{"formula": "MoO3W", "sg": "R3c, No. 161", "xc": "vdW-DF3-opt1", "energy of mixing ΔE_mix (reference states: Mo2O3 and W2O3, both in space group R-3c) [meV per atom]": -10.19}